Co3H [P6_3/mmc, no. 194] / r2SCAN / maximum local magnetic moment 2.00 Bohr magnetons / saturation magnetisation μ_0M_s 1.74 T / modulus of the electron spin polarization P(EF) 59 % / energy gain of the FM state over the most stable alternative spin configuration 147 meV per magnetic atom
Zr6AuBi2 [P-62m, no. 189] / r2SCAN / calculated VBM–CBM gap 0.00 eV
β-silicon nitride / the Bethe-Salpeter equation for an X-ray absorption spectrum (on r²SCAN's bands) (remark: at one of N's 2 sites) / N K-edge XANES first-peak cross section (BSE) 3.11 Mb
SrSmAlO4 [I4mm], temperature: 300 / HSE06 / phonon thermal conductivity in the direction of highest conductivity at 300 K from HSE06 Boltzmann transport calculations 6.40 W/(m K) / mean lattice contribution to the thermal conductivity at 300 K with all elements monoisotopic (Boltzmann equation, HSE06) 5.87 W/(m K) / HSE06-BTE ratio of four-phonon to total scattering for heat-conducting modes at T = 300 K 15.2 % / MFP below which phonons contribute 50% of κ_lat at 300 K (HSE06, BTE) 33.4 nm / BTE-calculated a-axis lattice thermal conductivity κL at T = 300 K at the HSE06 level 6.40 W/(m K) / κ_lat along the b axis at 300 K from the phonon Boltzmann equation in HSE06 6.40 W/(m K)
Ti2VO4 [Fdd2, no. 43] / r²SCAN+U / crystallographic density Dx 4.71 g/cm³ / signed distance to the hull of all other phases (positive above) 49 meV/atom
Nb2AlC MAX phase [P6_3/mmc, no. 194], (10-10) surface / r2SCAN / workfunction 4.08 eV
La3Cu2Sn2 [Immm, no. 71] / r²SCAN+rVV10 / magnetic moment 0.12 μ_B/atom
ZnAlAsS [R3m, no. 160] / r²SCANh / formation enthalpy -0.84 eV/atom
strontium phosphide [I-42d, no. 122] / derived from AMSET without the carriers' screening of phonons (r²SCAN's bands fitted to HSE06's, with spin-orbit coupling), and from the phonons' Boltzmann equation (r²SCAN) / figure of merit zT at 600 K and optimal electron doping, with κl scaled from its 300 K value 0.1
AgCoPO4 [P-1, no. 2] / Meep, on r²SCAN+U with the gap of HSE06 / extinction ratio of the wire grid at 193 nm 9.9 dB / wire-grid transmittance T at λ = 193 nm 56 %
MgZnS2 [Pna2_1, no. 33], temperature: 900, bands: hse06, carriers: holes, doping: 19 / r²SCAN's bands fitted to HSE06's (with spin-orbit coupling) / HSE06+SOC band gap of the bands used 4.05 eV
chalcopyrite MgSnAs2 [I-42d, no. 122] / r2SCAN / calculated VBM–CBM gap 0.98 eV